Simulation summary

| Formula | Symmetry | Theory | Result |
|---|---|---|---|
| NbPd$_{6}$Sn | P4/mmm | optB88-vdW | formation enthalpy -0.44 eV per atom |
| Al$_{2}$PAsO$_{8}$ | Cmmm | HSE | calculated band-gap energy 3.96 eV |
| Ag$_{2}$ZnGa | I-4m2 | GGA-PBEsol | atomic volume 15.8 Å3/atom |
| Ge$_{5}$C | I-4m2 | HSE | atomic volume 18.8 Å3/atom |
| Sc$_{6}$Ga$_{2}$C | Fm-3m | GGA-PBEsol | aggregate compressional wave velocity V$_{P}$ 6.203 km s⁻¹; polycrystalline shear wave velocity 3.764 km s⁻¹; Debye characteristic temperature from elastic data 465.5 K |
| ordered Sc$_{0.5}$In$_{0.5}$N | Pmn2$_{1}$ | PET-MAD-S 1.6 (machine-learned potential) | Hill-averaged shear modulus G$_{H}$ 48.92 GPa; polycrystalline Young's modulus (Hill) 131.0 GPa; Poisson's ratio ν$_{H}$ in the Hill approximation 0.339; aggregate compressional wave velocity V$_{P}$ 6.239 km s⁻¹; polycrystalline shear wave velocity 3.077 km s⁻¹; Debye characteristic temperature from elastic data 416.2 K |
| GeSi3 | P3m1 | GFN1-xTB (tight binding) | atomic volume 22.6 Å3/atom |
| Rb2AsOF5 | I4mm | GGA-PBEsol | formation enthalpy -2.38 eV per atom |